Computed values

[band alignment (HSE06, as a correction to r2SCAN+rVV10)] rhombohedral LuInF6(01-12) in R-3, against: GaAs: barrier for electrons from GaAs by HSE06 = 1.15 eV, barrier for holes from GaAs by HSE06 = 5.28 eV, limiting barrier from GaAs by HSE06 = 1.15 eV
[band alignment (HSE06, as a correction to r2SCAN+rVV10)] MgGa2GeO6 in R3, (11-20) surface, against: GaAs: barrier for electrons from GaAs by HSE06 = -0.41 eV, barrier for holes from GaAs by HSE06 = 3.86 eV, limiting barrier from GaAs by HSE06 = -0.41 eV
[band alignment (HSE06, as a correction to r2SCAN+rVV10)] cubic Tl2SnCl6(111) in Fm-3m, against: GaAs: barrier for electrons from GaAs by HSE06 = -0.61 eV, barrier for holes from GaAs by HSE06 = 2.63 eV, limiting barrier from GaAs by HSE06 = -0.61 eV
[band alignment (HSE06, as a correction to r2SCAN+rVV10)] YBiCl6 in Amm2, (100) surface, against: GaAs: barrier for electrons from GaAs by HSE06 = 0.32 eV, barrier for holes from GaAs by HSE06 = 2.30 eV, limiting barrier from GaAs by HSE06 = 0.32 eV